{"formula": "regular Si atom (as a self-trapping site) near the interface of monoclinic HfO2(001) on amorphous SiO2", "case": "a-SiO2 side, 0.6 Å from interface 1, site with 4 O nearest neighbors", "xc": "HSE06", "remark": "one site in one model; a metastable level; the carrier is trapped on other atoms nearby; involves a charge at which the stack's own anions bond to each other; this method missed its lab check", "transition level above valence band of monoclinic HfO2 (+2/+1) [eV]": 1.32, "transition level below conduction band of monoclinic HfO2 (+2/+1) [eV]": 4.36, "transition level above valence band of amorphous SiO2 (+2/+1) [eV]": 1.86, "transition level below conduction band of amorphous SiO2 (+2/+1) [eV]": 5.61}